Calculated properties

Compound & Symmetry & Case & Method & Remark & Result \\
\hline
TaSn$_3$Se$_8$ & C2/m, no. 12 & two-dimensional structure, 2-layer stack & optB86b-vdW & doubtful & D(E) averaged from about 0.2 eV below to about 0.2 eV above E$_F$ 0.243 states/eV per atom \\
CdS & P63mc & Cl substituting for S (site 2 of 4), 1 in 24 & r2SCAN & doubtful: it includes the strain energy of another functional's geometry & ΔE$_{sub}$ 0.66 eV \\